Simulation summary

Within DFT (PBEsol), LuPtGa [Pnma] (r2SCAN-relaxed structure, b < a < c) is found to have a resistivity–mean free path product for transport along a, constant-λ approximation of 10.7 ×10⁻¹⁶ Ω m², a (ρ₀λ)_b, constant mean free path of 13.2 ×10⁻¹⁶ Ω m², a resistivity–mean free path product for transport along c, constant-λ approximation of 22.5 ×10⁻¹⁶ Ω m² and a ρλ (constant λ, from direction-averaged σ) of 14.1 ×10⁻¹⁶ Ω m².

tetragonal BaNi2P4 (r2SCAN-relaxed structure) was studied in DFT (PBEsol), where its resistivity–mean free path product for transport along a, constant-λ approximation equals 17.7 ×10⁻¹⁶ Ω m², its resistivity–mean free path product for transport along c, constant-λ approximation equals 20.0 ×10⁻¹⁶ Ω m² and its ρλ (constant λ, from direction-averaged σ) equals 18.4 ×10⁻¹⁶ Ω m².